Within PET-MAD-S 1.6 (machine-learned potential), tetragonal PbZrBa2O6 (space group P4/mmm) is found to have a shear modulus (Hill average) of 86.36 GPa, a Young's modulus (Hill average) of 213.5 GPa, an elastic constant C11 of 273.4 GPa, an elastic constant C12 of 64.78 GPa, an elastic constant C13 of 66.12 GPa and an elastic constant C33 of 272.8 GPa.